Calculated properties

formula & system & theory & shortest Zr–S separation, defect charge +1 [angstrom] & zirconium displacement from the lattice site in the +1 charge state [angstrom] \\
\hline
hexagonal CdS & Zr incorporated on the Cd sublattice (ZrCd) & r²SCAN+rVV10 & 2.49 & 0.07 \\